First-principles data

[mBEEF] CaZn2GaSi (I-4m2), (100) surface, 4.0 Å film (remark: doubtful: it includes the strain energy of another functional's geometry): surface energy per unit area = 0.81 J/m²